Within HSE06 on r²SCAN geometries, an O atom (bonded to 3 In and 1 Ga; 2.79 Å from the defect) at an O vacancy holding one H (charge +1; as H on metal; the missing O was bonded to 3 In and 1 Ga; nearest metals In at 2.0 Å, In at 2.4 Å, Ga at 2.5 Å, In at 2.6 Å and In at 2.8 Å) in amorphous indium gallium oxide with an atomic In:Ga ratio of 3:1 (remark: such values missed their lab check; a learned potential made the glass; includes a lasting rearrangement of the glass; the sign means little, as η is near 1) is found to have a ¹⁷O quadrupole coupling C_Q (eQV_zz/h) of 3.04 MHz.